Simulation summary

With DFT-HSE06, we obtain for O-site H (5-fold site) in orthorhombic yttrium orthoaluminate (Pnma) (4.17% H substitution) a calculated largest eigenvalue gap in the neighborhood of the Fermi level of 5.142 eV, a calculated E_LUMO − E_HOMO of 1.522 eV, a net μ_spin per cell of 1 Bohr magnetons and a maximum atom-resolved spin moment of 0.108 Bohr magnetons.

With DFT-HSE06, we obtain for a neutral missing Al atom (site 1 of 2) in triclinic AlSeO₄F (P1̄) (periodic cell with 28 atoms) a calculated largest eigenvalue gap in the neighborhood of the Fermi level of 2.420 eV, a calculated E_LUMO − E_HOMO of 0.781 eV, a net μ_spin per cell of 3 Bohr magnetons and a maximum atom-resolved spin moment of 0.594 Bohr magnetons.

With vdW-DF3-opt2, we obtain for S-site Se in triclinic ordered ReS₀.₅Te₁.₅ (P1̄) (1-in-6 replacement) a calculated largest eigenvalue gap in the neighborhood of the Fermi level of 0.310 eV and a calculated E_LUMO − E_HOMO of 0.310 eV.

Calculations on neutral Cd on the Te site (next to 4 Cd) in monoclinic MgCd₅Te₆ (P2) (periodic cell with 24 atoms) with DSH (remark: doubtful) yield a calculated largest eigenvalue gap in the neighborhood of the Fermi level of 0.696 eV and a calculated E_LUMO − E_HOMO of 0.696 eV.